Simulation summary

Compound  Space group  Case  Theory  Remark  Result
gaseous Zr(vinyl)4  -  name: tetravinylzirconium  G0W0@ωB97X-D3(BJ)//ωB97X-D3(BJ)  not checked against measurements  E_B of occupied level 7 (numbered from the HOMO, degenerate levels grouped) 13.9 eV; E_B of occupied level 8 (numbered from the HOMO, degenerate levels grouped) 15.5 eV; E_B of occupied level 9 (numbered from the HOMO, degenerate levels grouped) 18.3 eV; E_B of occupied level 10 (numbered from the HOMO, degenerate levels grouped) 18.5 eV; E_B of occupied level 11 (numbered from the HOMO, degenerate levels grouped) 23.8 eV; E_B of occupied level 12 (numbered from the HOMO, degenerate levels grouped) 36.2 eV
ordered Ga0.5Al0.5Sb  P-4m2  F interstitial, atomically ordered alloy, each species in equilibrium with its pure elemental phase  r2SCAN+rVV10 with HSE06 band edges  a lower state may be missing; not checked against measurements  defect formation energy E^f for a mid-gap Fermi level -3.32 eV; favored charge state for the Fermi level at the gap center -1 e
the aqueous cleavage of the Ga-N bond of Ga(NH2)2(NH3)-NHGa(NH2)2(NH3) (a cluster model of GaN) by HF  -  3 further explicit waters, etchant at 1 mol/L, a path on which the metal first binds the new group  ωB97M-V/SMD//B3LYP-D4  this method missed its lab check; the metal has fewer neighbors than in many solids, so may react far more easily than its film; the metal may hold too few waters; ωB97M-V's barriers on metals are below measured ones; forms with a further bridge, which can be much lower, were left out  ΔG‡(25 °C, largest rise from reactants or any earlier minimum) 59.1 kJ/mol; common logarithm of the transition-state theory (TST) rate per bond per second in 1 molar etchant at 25 °C 2.4
α-cristobalite SiO2(101) with 4.9 single silanols per nm²  -  reaction O-SiH2(NEt2)* + H2O2 → O-SiH2(OOH)* + HNEt2 (co-reactant's ligand exchange; following O-H* + SiH2(NEt2)2 → O-SiH2(NEt2)* + HNEt2; the grafted Si is bonded to one O of the surface), 1.63 nm² cell  transition-state theory on HSE06-D3(BJ)//r2SCAN+rVV10  r2SCAN+rVV10 missed its lab check on barriers; other bonds change too  log10 of the barrier-crossing rate in s⁻¹ per vacant site from the gas phase at 100 °C and 1 Torr 3.0; log10 of the barrier-crossing rate in s⁻¹ per vacant site from the gas phase at 200 °C and 1 Torr 2.7; log10 of the barrier-crossing rate in s⁻¹ per vacant site from the gas phase at 300 °C and 1 Torr 2.5; log10 of the barrier-crossing rate in s⁻¹ per vacant site from the gas phase at 400 °C and 1 Torr 2.4; log10 surface reaction rate constant (s⁻¹, from the adsorbed state, 100 °C) 6.7; log10 surface reaction rate constant (s⁻¹, from the adsorbed state, 200 °C) 7.9
F_i in amorphous Ga2O3  -  site where it relaxes to a fluoride ion in charge state -1, F coordinated to two Ga atoms at 1.89 and 1.97 Å, E_F at the CBM, relative to ½F2  HSE06  a learned potential made the glass; not checked against measurements; one site in one model  formation energy in charge state -1 -4.00 eV
reaction Ru(EtCp)2* → Ru(cyclo[C(CHCH3)CHCHCHCH])(EtCp)* + H* on Al-terminated RuAl(100) precovered with 2.5 CH3 per nm²  -  1.61 nm² of surface per periodic cell  harmonic transition-state theory on rev-vdW-DF2  this method missed its lab check on clean surfaces' barriers; may be too fast, as any rise to the separated fragments isn't counted  log10 of the forward rate constant in s⁻¹ at 200 °C 0.2; log10 of the forward rate constant in s⁻¹ at 300 °C 2.3; log10 of the forward rate constant in s⁻¹ at 400 °C 3.8
zinc-blende Si0.5Ge0.5  F-43m  Ru dopant on a Si site, an ordered alloy, charge 0, atom: Si with 4 Ge at 2.40 to 2.41 Å, 3.9 Å from the defect  HSE06 ΔSCF on r2SCAN geometries  such values missed their lab check; metastable, as the same atoms form a lower defect; one k-point can split like atoms by about 0.3 eV; the frozen core may make Si's shifts 10 to 20% too large  Si 2p binding energy shift with respect to the pristine bulk -0.08 eV
beta-Si3N4  P63/m  O on N's site next to interstitial H, on the N site with 3 Si neighbours at a mean 1.74 Å, net spin 0 μB at charge -2 and 1 μB at charge -3, in a metastable form at charge -2  r2SCAN  it has rearranged away from the named sites; one charge is never the lowest (negative U); the pair isn't bound at some charges; from an extrapolated curve; such values missed their lab check  reorganisation energy λ for q = -3, starting at the q = -2 equilibrium geometry 1.24 eV; Huang–Rhys factor for lattice relaxation after the charge-state change -2 → -3, evaluated in charge state -3 28